When Pb3Cd2S5 (I4/mmm) (+1.5% biaxial strain in the (100) plane, other dimensions held) is calculated with HISS+SOC, the computed VBM–CBM gap is 0.87 eV.

When CaZnAs (C2/m) is calculated with OFR2, the computed VBM–CBM gap is 0.49 eV.

When CSi7 (P-4m2) (-3% uniaxial strain along [110]) is calculated with GFN1-xTB (tight binding), the computed VBM–CBM gap is 0.00 eV.

We ran WC on tetragonal ordered Mg<sub>0.25</sub>Hg<sub>0.5</sub>Zn<sub>0.25</sub>Te (P-4m2) (ε_[001] = +1%, uniaxial) and found that its computed VBM–CBM gap is 0.42 eV.